Simulation summary

According to PET-OMAD-S (machine-learned potential), WPd3Cu2 [P4/mmm, No. 123] (+1% biaxial strain in the (001) plane) has a mean atomic volume of 13.7 A^3/atom. According to PET-MAD-S 1.6+D3(BJ) (machine-learned potential), C2Cl4N3P [Cmcm, No. 63] (at 0.5 GPa) has a mean atomic volume of 18.6 A^3/atom.